First-principles data

The (112) facet of CuAu-ordered GaAlN₂ was studied in r²SCAN, where its E_surf equals 2.28 J/m^2.
Within r²SCAN+rVV10, the (110) facet of monoclinic Y₃NTe₃ [P2₁/c, No. 14] is found to have an E_surf of 0.77 J/m^2.